(Zn, Mo)-codoped AlN in the rocksalt structure (12.5% and 4.17% of cation sites, respectively), σ = 0, single SQS configuration, Al40Zn6Mo2N48; HSE06 on r²SCAN+rVV10 geometries (remark: this method missed its lab check); calculated energy band gap (counting any defect levels) 1.4 eV
single Sc atom on freestanding pristine monolayer 1H-TaS2, at the top of the penetration barrier; rev-vdW-DF2; absolute out-of-plane displacement from the sheet mid-plane 1.04 angstrom; atoms-in-molecules (AIM) charge on Sc 1.59 e; Hirshfeld magnetic moment of Sc 0.00 μ_B; net spin moment 0 μ_B; minimum Sc–S distance 2.30 angstrom; minimum Sc–Ta distance 3.02 angstrom
amorphous SiO2 film surface with an areal OH density of 4.1/nm², reaction [C4H12NSi]* + Ru(chd)(CO)3 → [C4H12NSi]Ru(chd)(CO)2* + CO (Ru(chd)(CO)3 = tricarbonyl(1,3-cyclohexadiene)ruthenium) at a full inhibitor layer of bis(dimethylamino)dimethylsilane (bound by SiMe2(NMe2)2 + H* → SiC4H12N* + C2H7N; 2.1 per nm²), cell footprint 1.45 nm², gas pressure set to 10 Pa; transition-state theory on ωB97M-V//r²SCAN+rVV10 (remark: not checked against measurements; an unconfirmed saddle; one patch of a glass that a learned potential made; the slab has a lower form; with estimated vibrations); Arrhenius activation energy for reaction from the adsorbed state (250 °C) 1.87 eV; decadic logarithm of the rate coefficient in s⁻¹ for reaction out of the adsorbed state at 250 °C -4.1; log10 of the rate constant of the reverse reaction in s⁻¹ at 250 °C 6.0; log10 of the probability of reaction per gas-surface collision at 250 °C -15.4
sapphire (Al2O3), Si incorporated on the Al sublattice, charge 0, spin 1/2, about C3 symmetry, nucleus: Al with 6 O at 1.84 to 1.98 Å, 3.37 Å from the atom with the most spin, mean of 3 alike; DFT-HSE06 (remark: this charge is never the stable one); aluminum-27 nuclear quadrupole coupling eQV_zz/h 2.64 MHz; η 0.19; net unpaired spin inside the atomic Voronoi polyhedron 0.004 electrons; PAW-sphere s spin population of the atom 0.001 electrons; local p-channel spin population (PAW-sphere projection) 0.001 electrons; atomic d spin population ρd (PAW sphere) 0.001 electrons
OSG network (SiCOH) of composition Si27C18O45H54 with 1.5 silicon atoms per CH3 group, reaction Si-O + HCl → Si-Cl + H-O of one molecule with one Si-O bond, for the bond with the lowest-lying transition state identified; r²SCAN+rVV10 (remark: barely checked against measurements; the glass is a bond-switching model; probably about 0.2 eV too low, to judge by coupled cluster on molecules); Ea (from the molecule's lowest state next to the bond) 0.98 eV
OH on the bare (111) surface of bixbyite In2O3, 0.56 intact molecules per nm²; RPBE-D3//r²SCAN+rVV10 (remark: not checked against measurements); adsorption energy (negative if bound) -1.54 eV
Ag adatom on a freestanding 1T-phase SnS2 monolayer; r²SCAN+rVV10; equilibrium charge state at midgap 1 e
amorphous Si3N4 substrate covered with NH2 at 4.3 per nm² and NH at 4.3 per nm², etch step (*N)2(*NH)Si(NH2) + HF(g) → (*N)2SiF(NH2)···*NH2 (HF adding across the Si-N back bond (to *NH), with a neighbouring group of the surface as the proton's relay), at the Si that starts bonded to N at 1.71, N at 1.71, N at 1.81 and N at 1.85 Å, 1.16 nm² cell; r²SCAN+rVV10 (remark: one patch of a glass that a learned potential made; one site of one small amorphous model; the saddle covers only a later part of the step; the surface is metastable, as it has a lower form); zero-point correction to the activation barrier (from the start of the path) 0.00 eV; ZPE correction to ETS (referenced to the separated reactants) 0.12 eV
beta-Sn twin boundary with twin plane (311); DFT-r2SCAN (remark: not checked against measurements); ideal work of cleavage of the bulk crystal on the GB planes 0.94 J m-2
clean Pt(111), reaction MoO2Cl2 → MoO2Cl* + Cl* at a full inhibitor layer of aniline (bound by aniline → aniline*; 1.8 per nm²), less one molecule per cell,, simulation cell cross-section 1.67 nm²; rev-vdW-DF2//r²SCAN+rVV10 (remark: not checked against measurements); transition-state energy referenced to the reactants at infinite separation -1.43 eV; activation barrier from the adsorbed state 0.21 eV; ETS(inhibited) − ETS(uninhibited), each at its best site -0.33 eV; ΔE_rxn (separated reactants → adsorbed products) -1.89 eV
ferroelectric orthorhombic HfO2, N incorporated on the O sublattice complexed with an O vacancy defect, charge 0, spin 1/2, on the O site with 3 Hf at a mean 2.10 Å and the O site with 4 Hf at a mean 2.18 Å, about C1 symmetry, nucleus: N with 4 Hf at 2.07 to 2.21 Å, part of the defect, 4.47 Å from the atom with the most spin; DFT-HSE06 (remark: the electron may be partly the host's own); ¹⁴N isotropic hyperfine coupling constant 4.54 MHz; axial part b of the ¹⁴N hyperfine interaction (A∥ = a_iso + 2b) 1.92 MHz; net unpaired spin inside the atomic Voronoi polyhedron 0.063 electrons; PAW-sphere s spin population of the atom 0.002 electrons; local p-channel spin population (PAW-sphere projection) 0.020 electrons
two-step (AB) thermal ALD of Mo on single-crystal Mo(110), A = MoCl5, B = SiH4, doses: 10 Pa for 2 s then 100 Pa for 10 s, with 5 s purges; a mean-field microkinetic model on RPBE//rev-vdW-DF2 (worse than guessing on published processes) (remark: this model missed its lab check; some by-products' volatility is assumed); low-temperature edge of the ALD window for temperatures scanned from 50 to 400 °C 75 °C; ALD window upper limit (scan range 50–400 °C) 400 °C
diamond (C), interstitial S, in the lowest-energy configuration along its migration path; DFT-HSE06 (remark: the same calculation in r2SCAN missed its lab check); defect relaxation volume for q = 0 16.6 Å3
Al-substituting Cl at the [001] symmetric tilt Σ5 (310) grain boundary in CsCl-type RuAl, on an Al site at a distance of 2.0 Å from the grain boundary plane, 1 solute atom per 0.84 nm² of boundary; DFT-r2SCAN (remark: not checked against measurements); energy change on moving the solute from a substitutional site in bulk RuAl to the segregation site -1.12 eV
GaN (wurtzite), Be content 12.5% and Sn content 12.5% of cation sites, σ = 0, single SQS configuration, Ga36Be6Sn6N48; r²SCAN+rVV10 (remark: this method missed its lab check); ε∞ perpendicular to c 5.67; ε∞,∥ 5.90
Ir_Ru substitutional defect in amorphous Ru37Ta37N26, site average; DFT-r2SCAN (remark: not checked against measurements; a learned potential made the glass; only 2 sites gave a value); E_sub with μ_Ir and μ_Ru set to the bulk elements -0.42 eV
Si-I, interstitial Ge, charge +1, spin 1/2, about C3v symmetry, nucleus: Si with 4 Si at 2.35 to 2.36 Å, 4.51 Å from the atom with the most spin, mean of 3 alike; PBEsol on HSE06 geometries (remark: this charge is never the stable one; probably depends on the cell's size); net unpaired spin inside the atomic Voronoi polyhedron 0.015 electrons
Hf0.5Zr0.5O2 in the tetragonal P42/nmc structure with Al replacing 6.25% of the cations, charge-balanced by vacancies on 1.56% of the O sites, polar-phase (001) in-plane lattice, ε∥ = 0%, this phase in its lowest-energy epitaxial orientation, single quasirandom Hf15Zr15Al2O63 supercell; r²SCAN+rVV10 (remark: the tetragonal cell is distorted, and is tetragonal only on average; the atoms moved further after the cell was relaxed, which leaves some stress); effective coordination number (ECN) of Al 4.0; mean Al bond length 1.804 angstrom; effective coordination number (ECN) of Hf 6.1; mean Hf bond length 2.106 angstrom; effective coordination number (ECN) of Zr 6.7; mean Zr bond length 2.151 angstrom
clean TiN(100), reaction SiMe2(tBu)(NMe2) → SiMe2(tBu)* + NMe2* (SiMe2(tBu)(NMe2) = (tert-butyl)(dimethylamino)dimethylsilane), cell footprint 1.16 nm², gas pressure set to 10 Pa; transition-state theory on optB88-vdW//r²SCAN+rVV10 (remark: r2SCAN+rVV10 missed its lab check on sticking probabilities); Arrhenius activation energy for reaction from the adsorbed state (250 °C) 1.54 eV; decadic logarithm of the rate coefficient in s⁻¹ for reaction out of the adsorbed state at 250 °C -1.9; log10 of the rate constant of the reverse reaction in s⁻¹ at 250 °C 1.8; base-10 logarithm of the per-site forward rate in s⁻¹ at 250 °C, assuming no reverse reaction -8.0
monolayer WS2 with an adsorbed Ta_4 cluster, most stable structure located, not reacted with the substrate; r²SCAN+rVV10 (remark: this method missed its lab check; rests on an intact structure that is metastable against reacting with the surface; the program warned about an electronic state); energy per atom to break the cluster up completely into isolated adatoms on the surface 2.75 eV; detachment energy of one atom to an isolated adatom 3.91 eV; E_f/atom, referenced to the bulk metal 3.21 eV; mean adsorption energy per atom relative to free atoms (positive = exothermic) 5.09 eV
InGaZnO4 in a low-density amorphous state at 5.53 g/cm³, O atom (bonded to 1 In, 1 Ga and 1 Zn; 3.09 Å from the defect) at an O vacancy (charge +2; the missing O was bonded to 1 In and 2 Ga; nearest metals In at 2.3 Å, Ga at 2.5 Å, Zn at 2.9 Å, Ga at 3.1 Å and Ga at 3.5 Å); DFT-r2SCAN (remark: such values missed their lab check; a learned potential made the glass; the sign means little, as η is near 1); C_Q(¹⁷O) 4.70 MHz; quadrupole asymmetry parameter η 0.95
reaction Nb(N(CH3)2)* → Nb(CH3NCH2)* + H* on Si-terminated NbSi2(10-12); RPBE//rev-vdW-DF2 (remark: the barrier may be too low, as DFT didn't follow the whole path); forward activation barrier from the adsorbed reactant 1.16 eV
short-circuited Ru(0001)/Hf0.5Zr0.5O2(111)/Ru(0001) capacitor with a polar Pca2_1 film, 6 cation planes thick, ordered alloy, hcp Ru strained to fit the film, abrupt single-domain model, polarization counted from cubic fluorite, with 1/2 O removed for each outermost cation at its top interface, polarized away from the top interface; PBEsol with a finer k-mesh on r²SCAN+rVV10 geometries (remark: the same calculation in HSE06 missed its lab check); electron SBH at the interface on the tail side of the polarization vector 1.35 eV; electron barrier height for polarization directed toward the interface 1.71 eV; p-type SBH (polarization away from the interface) 2.65 eV; depth of the valence-band maximum below the electrode Fermi level (P toward the interface) 2.29 eV
RuCl4* + BH2* → RuCl3* + BH2Cl* on Ru(0001); optB88-vdW//rev-vdW-DF2 (remark: the same calculation in rev-vdW-DF2 missed its lab check; further bonds break past the saddle); activation energy relative to the separately adsorbed reactants 0.59 eV
free-standing (111) slab of polar orthorhombic (Pca21) ZrO2 with 5 cation layers, c is the polar axis, O adatoms bound as peroxide, 4 per 46 Å² on each surface; r²SCAN+rVV10 (remark: the same calculation in HSE06 missed its lab check; the k-mesh can miss a band edge); E_vac − E_VBM(bulk) at the positive polar surface 7.35 eV; bulk-referenced IP on the negative side of the polarization 8.57 eV
gas-phase dissociative ionization e⁻ + Si(NMe2)3(OiPr) → Si(NMe2)3⁺ + OiPr + 2 e⁻; ωB97M-V//ωB97X-D3(BJ) (remark: not checked against measurements); thermochemical reaction threshold ΔE(0 K) 10.13 eV
Al(CH2CHCH2)Cl2 adsorbed on the Al/Rh-terminated RhAl(110) surface; r²SCAN+rVV10//rev-vdW-DF2 (remark: the same calculation in rev-vdW-DF2 missed its lab check); adsorption energy E_ads (negative = bound) -2.86 eV; formation energy (reference phases: Al(s), CH4(g), HCl(g), H2(g)) -1.32 eV
Si dangling bond (backed by three O) with added Cl near the interface of SiO2 on Si(001), 3.1 Å from interface 1 on the amorphous SiO2 side; DFT-HSE06 (remark: one site in one model; shallow levels aren't counted; a lower structure may be missing); stable charge state throughout the Si band gap 0.00 e
AlH3* + ScI3* -> AlH3I* + ScI2* on Al/Sc-terminated Al3Sc (111); harmonic transition-state theory on r²SCAN+rVV10//rev-vdW-DF2 (remark: the same calculation in rev-vdW-DF2 missed its lab check on barriers; a pose with a barely broken bond is lower; the barrier may be too low, as DFT didn't follow the whole path); log10(k_rev/s⁻¹) at 300 °C, per site at unit coverages 10.8
the gas-phase dissociation Ru(C6H6)2⁻ (rearranged) → Ru(C6H6)⁻ + C6H6; ωB97M-V//ωB97X-D3(BJ) (remark: not checked against measurements; the ion is at best metastable; a dipole-bound anion wouldn't show in this basis); dissociation energy D_0 1.37 eV
amorphous Ga-Zn-O with Ga:Zn = 5:1, O atom (bonded to 2 Ga and 1 Zn; 2.53 Å from the defect) at an O vacancy (charge 0; the missing O was bonded to 2 Ga and 1 Zn; nearest metals Ga at 1.6 Å, Ga at 1.8 Å, Zn at 2.5 Å, Ga at 3.0 Å and Ga at 3.3 Å); DFT-r2SCAN (remark: not checked against measurements; a learned potential made the glass; with the core hole its sign may differ); initial-state ΔBE(O 1s) vs. the O mean in the defect-free film 0.32 eV; O 1s BE shift (initial state only, same atom, defective minus pristine) 0.38 eV
a (001) superlattice of rutile TiO2 and HfO2, 2 and 2 cation planes in turn, stress-free, space group P-421m, the ideal rutile cell's axes a ≤ b, single domain at 0 K and fixed strain; DFT (LDA) (remark: the same calculation in r2SCAN+rVV10 missed its lab check; functionals give different space groups; undoped rutile TiO2 comes out much too soft); cross-plane relative permittivity εr between applied fields of ±1 MV/cm 54.2; field-induced out-of-plane polarization at 1 MV/cm 4.71 μC/cm2; capacitive energy density with an electric field of 1 MV/cm across the layers 2.34 J/cm³